At the MS1 level, the strontium lithium silver arsenide Sr4Li3AgAs4 [No. 44] shows a computed band gap of 1.08 eV.
At the rVV10 level, Sn6TeSe3 [No. 38] shows a formation energy of -0.17 eV/atom.
At the PBEsol level, the Ti-Pd-Pt-Ga compound TiPdPtGa [No. 216] (in the TiPdNiGa lattice) shows a computed band gap of 0.00 eV.
At the PET-MAD-S 1.6 (machine-learned potential) level, Pb2Zn2BiSbF2 [No. 99] shows a lowest optical phonon at the zone centre (negative if imaginary) of 25.08 cm⁻¹.
At the PBEsol level, the rubidium gold sulfide RbAuS [No. 187] shows a shear modulus (Hill average) of 19.82 GPa, a Young's modulus (Hill average) of 51.93 GPa, a Poisson's ratio (Hill average) of 0.310, a longitudinal speed of sound in a polycrystal of 3.283 km/s, a transverse speed of sound in a polycrystal of 1.722 km/s and an elastic Debye temperature of 193.4 K.
At the OFR2 level, Pb5Se4Te [No. 166] (pressure: 4 GPa) shows a computed band gap of 0.42 eV.
According to PBEsol, BaSrLaRuO6 [No. 146] (remark: not the ground state; doubtful: the gap is so narrow that the bands may be inverted) has an electron effective mass of 0.81 m_e.
At the PBEsol level, the zirconium gallium silicide Zr4GaSi [No. 97] (remark: without LO-TO splitting) shows a highest zone-center phonon of 315 cm-1.
According to r2SCAN+D3(BJ), HfZrSe2Te2 [Cm] (-1.5% biaxial strain in the (100) plane) has a lowest optical phonon at the zone centre (negative if imaginary) of 61.94 cm⁻¹.
At the evGW0@r2SCAN level, ZrSn2S3Se3 [No. 156] (in the ZrPt2S3Se3 lattice) shows a computed smallest direct gap of 1.641 eV.
At the PBEsol level, ScLa2Y [P4/mmm] (remark: doubtful: the cell is unstable against strain in DFT) shows an elastic constant C11 of 82.75 GPa, an elastic constant C12 of 3.93 GPa, an elastic constant C13 of 27.91 GPa, an elastic constant C33 of 47.15 GPa and an elastic constant C44 of 37.45 GPa.
According to HISS, the rubidium manganese iodide Rb2MnI4 [No. 139] has a volume of 44.0 Å³/atom.